{"compound": "La2O2(SO4)", "space_group": "C2/c", "method": "r2SCAN+rVV10", "magnetization M [Bohr magnetons per atom]": 0.00}
{"compound": "BaCa26O27", "space_group": "Fm-3m", "method": "r2SCAN0", "magnetization M [Bohr magnetons per atom]": 0.00}
{"compound": "AgCuCdSiTe4", "space_group": "I-4", "method": "DFT-HSE06", "magnetization M [Bohr magnetons per atom]": 0.00}
{"compound": "fergusonite LuTaO4", "space_group": "C2/c", "method": "DFT-HSE06", "magnetization M [Bohr magnetons per atom]": 0.00}
{"compound": "Ba2Zn2P3", "space_group": "C2/m", "method": "r2SCAN+rVV10", "magnetization M [Bohr magnetons per atom]": 0.00}
{"compound": "CaCu2Ga2", "space_group": "I4/mmm", "method": "DFT-r2SCAN", "magnetization M [Bohr magnetons per atom]": 0.00}
{"compound": "PbPtS", "space_group": "P213", "method": "DFT-r2SCAN", "magnetization M [Bohr magnetons per atom]": 0.00}
{"compound": "La4YIrSb2", "space_group": "Pnma", "method": "DFT-r2SCAN", "remark": "the magnetic order is undecided", "magnetization M [Bohr magnetons per atom]": 0.03}
{"compound": "Fe7Ga(PO4)8", "space_group": "P1", "method": "r2SCAN+U", "remark": "the magnetic order is undecided", "magnetization M [Bohr magnetons per atom]": 0.10}
{"compound": "orthorhombic MnFeP", "method": "DFT-r2SCAN", "magnetization M [Bohr magnetons per atom]": 1.33}
{"compound": "Y2Rh2In", "space_group": "P4/mbm", "method": "DFT-r2SCAN", "magnetization M [Bohr magnetons per atom]": 0.00}
{"compound": "SrPd6Cu6", "space_group": "Immm", "method": "DFT-r2SCAN", "magnetization M [Bohr magnetons per atom]": 0.00}
{"compound": "Sc8ZrSi2N6", "space_group": "R-3", "method": "DFT-r2SCAN", "magnetization M [Bohr magnetons per atom]": 0.00}
{"compound": "La3RhO6", "space_group": "R-3", "method": "DFT-r2SCAN", "magnetization M [Bohr magnetons per atom]": 0.00}
{"compound": "Cu16Hg7OsSi8Te24S8", "space_group": "Cm", "method": "r2SCAN+rVV10", "magnetization M [Bohr magnetons per atom]": 0.00}
{"compound": "Li2RhGa", "space_group": "F-43m", "method": "DFT-PBEsol", "magnetization M [Bohr magnetons per atom]": 0.00}